DFT results

Compound; Case; Functional; Remark; z − z(top heavy atom of the adsorbate-free surface) [Å]
α-cristobalite SiO2(101) surface with 4.9 single silanol groups per nm²; "N atom (in C6H16HfN2O; bonded to 2 C and Hf; N-C 1.44 to 1.45 Å, N-Hf 2.16 Å) of the adsorbed product of the step O-Hf(NEtMe)3* + O → O-HfO(NEtMe)2* + NEtMe (earlier: Hf(NEtMe)4 binds at O-H and loses NEtMe as HNEtMe), adsorption density 0.61 nm⁻²"; r2SCAN+rVV10; the product may have lower forms; 1.9
bare GaN(10-10) surface; "C atom (in C5HF6O2; bonded to 3 F and C; C-F 1.31 to 1.47 Å, C-C 1.50 Å) of reacted hexafluoroacetylacetone (enol) (split into C5HF6O2 (on Ga and N) and H (on N)), adsorption density 1.01 nm⁻²"; r2SCAN+rVV10; other products may be lower; 3.0
β-Si3N4(0001) surface with 6.0 NH2 and 6.0 NH groups per nm²; "Cl atom (in Cl5H5HfN3Si2; bonded to Si; Cl-Si 2.35 Å) of the adsorbed product of the step Hf-N-H* + Si2Cl6 → Hf-N-Si(SiCl3)Cl2* + HCl (earlier: HfCl4 binds at N-H and loses Cl as HCl, then NH3 replaces the grafted group's Cl with NH2, releasing HCl (three times); SiCl3 = trichlorosilyl), adsorption density 0.67 nm⁻²"; r2SCAN+rVV10; the product may have lower forms; 3.6